{"compound": "Ca2TaN3", "space_group": "Cc", "method": "PBE", "calculated minimum vertical gap between the valence and conduction bands [eV]": 2.19}
{"compound": "LiMnNb2O6", "space_group": "R3", "method": "r2SCAN", "magnetic moment [μ_B/atom]": 0.40}
{"compound": "ScRh₂Sb", "space_group": "I4/mmm", "method": "r2SCAN", "ε at σ_max in tension [%]": 36}
{"compound": "TmAgTe₂", "space_group": "P3̄m1", "method": "r²SCAN+rVV10", "E_form [eV/atom]": -1.04}
{"compound": "Na3LuSb2", "space_group": "Pn-3m", "method": "r2SCAN", "ρ [g cm⁻³]": 4.47, "energy above the convex hull of competing phases [meV per atom]": 117, "E_coh [eV/atom]": 2.78}
{"compound": "NaLaI₄", "space_group": "P2/m", "method": "HSE06+D3", "magnetic moment [μ_B/atom]": 0.00}
{"compound": "TiV₂O₇", "space_group": "P3̄1c", "method": "PET-OMat, harmonic (on a structure that the potential relaxed and DFT didn't)", "lowest Γ-point optical phonon frequency from a machine-learned potential (negative if imaginary) [cm-1]": 37, "MLIP highest zone-center phonon frequency without the non-analytical correction [cm-1]": 1004, "lowest cell-doubling zone-boundary phonon frequency (MLIP, imaginary modes shown as negative) [cm-1]": 20, "highest phonon wavenumber calculated with a machine-learning force field [cm-1]": 1025}
{"compound": "Cs₂BiInI₆", "space_group": "Fm3̄m", "method": "PBEsol, harmonic", "lowest Γ-point optical phonon frequency (PBEsol, negative if imaginary) [cm-1]": -18, "PBEsol maximum zone-center phonon frequency without the nonanalytic term [cm-1]": 113, "lowest cell-doubling zone-boundary phonon frequency from PBEsol (imaginary frequencies given as negative) [cm-1]": -18, "largest imaginary phonon frequency from PBEsol (shown as negative, 0 if none) [cm-1]": -18, "maximum phonon frequency (PBEsol) [cm-1]": 132, "PBEsol phonon frequency of the octahedral tilting mode (imaginary shown as negative) [cm-1]": -18}
{"compound": "V3Tc2F15", "space_group": "Cc", "method": "r²SCAN+U", "E_form [eV/atom]": -2.81}
{"compound": "Sc₃Zr₃BeP₂", "space_group": "P6̄2m", "method": "r2SCAN", "magnetic moment [μ_B/atom]": 0.25}
{"compound": "KCuCoF₇", "space_group": "Imma", "method": "r²SCAN+U", "V/N [A^3/atom]": 13.9}
{"compound": "Nb₃Os₅H₂", "space_group": "Cmmm", "method": "r2SCAN", "magnetic moment [μ_B/atom]": 0.00}